{"formula": "Cs2BaI4", "sg": "C2/m", "case": "(010) surface, 10.2 Å film", "xc": "r2SCAN+D4", "E_vac − E_CBM [eV]": 1.76}
{"formula": "SrZrO3", "sg": "C2/c", "case": "(001) surface, 8.3 Å film", "xc": "r²SCAN", "E_vac − E_CBM [eV]": 1.98}
{"formula": "YbBr2 (010)", "sg": "Pnnm", "case": "10.2 Å thick film", "xc": "TASK", "remark": "4f levels left out", "E_vac − E_CBM [eV]": 1.01}
{"formula": "PbAl2TiO6", "sg": "C2/c", "case": "(001) surface, 11.1 Å film", "xc": "HSE", "E_vac − E_CBM [eV]": 2.96}
{"formula": "Cd2In2O5 (11-20)", "sg": "R3m", "case": "7.1 Å thick film", "xc": "r2SCAN+D3(BJ)", "E_vac − E_CBM [eV]": 4.86}
{"formula": "In3GaP4 (100)", "sg": "I-42m", "case": "8.7 Å thick film", "xc": "GGA-PBEsol", "E_vac − E_CBM [eV]": 4.22}
{"formula": "Tl3SeF (010)", "sg": "P21/m", "case": "4.2 Å thick film", "xc": "AM05", "E_vac − E_CBM [eV]": 1.87}
{"formula": "LiBaGaP2 (110)", "sg": "C2/m", "case": "7.6 Å thick film", "xc": "GAM", "E_vac − E_CBM [eV]": 2.98}